Calculated properties

compound	space group	system	functional	total spin magnetic moment of the cell [Bohr magnetons]	largest single-site spin moment (m_max) [Bohr magnetons]
Mg2CoWO6	No. 146	neutral lithium in an interstitial position, 40-site supercell	GGA-PBEsol	11	2.352
NbOCl2Br	No. 5	selenium incorporated on the bromine sublattice, 1 out of 6	r2SCAN+D3(BJ)-ATM	1	0.609